{"formula": "MgCdPbZnSe₄", "sg": "I4̄", "xc": "PET-OMAD-S+D3(BJ) (machine-learned potential)", "highest zone-centre vibration of the computed cell [cm⁻¹]": 281.2}
{"formula": "InGa₃Sb₂As₂", "sg": "Amm2", "xc": "DFT-r2SCAN", "remark": "without LO-TO splitting", "highest zone-center phonon frequency [cm⁻¹]": 233}
{"formula": "AgCuGa₂TeS₃", "sg": "Cm", "xc": "r2SCAN+SOC", "remark": "doubtful: it includes the strain energy of another functional's geometry", "formation energy [eV per atom]": -0.5}
{"formula": "HfW₂VC₄", "sg": "P4/mmm", "xc": "DFT-PBEsol", "formation energy [eV per atom]": -0.3}